Calculations on Ti2Si2CrC5 in #156 with r2SCAN yield an enthalpy of formation of -0.10 eV/atom. In experiments on TiO (phase not stated), the formation enthalpy is -519.7 kJ/mol (298 K). With MACE-MPA-0 (machine-learned potential), we obtain for TiO in F-43m an enthalpy of formation of -2.48 eV/atom. Calculations on ZrAgGa in #194 with optB88-vdW yield an enthalpy of formation of -0.30 eV/atom. With PBEsol, we obtain for Sc4AsTeSe3 in P-1 (P-1 order with 39% unlike pairs) an enthalpy of formation of -1.51 eV/atom. Calculations on AgTlMnTe2 in #22 with PBEsol yield an enthalpy of formation of -0.13 eV/atom. With rVV10, we obtain for C5H3Cl2N in Fmm2 an enthalpy of formation of -0.13 eV/atom. Calculations on NaYIn2Br6 in #146 with HSE06 yield an enthalpy of formation of -1.53 eV/atom. With rVV10, we obtain for NiSb2Se6 in #12 an enthalpy of formation of -0.08 eV/atom.